Calculated properties

r2SCAN predicts that rhombohedral Ba3Pt8Cu (space group R3m) has a mean net atomic charge of Ba from Bader analysis of 1.26 e, a mean net atomic charge of Pt from Bader analysis of -0.51 e and a mean net atomic charge of Cu from Bader analysis of 0.30 e.
r2SCAN gives Cd3InCr8S16 (space group R3m) a mean net atomic charge of Cd from Bader analysis of 0.93 e, a mean net atomic charge of In from Bader analysis of 1.29 e, a mean net atomic charge of Cr from Bader analysis of 1.41 e and a mean net atomic charge of S from Bader analysis of -0.96 e.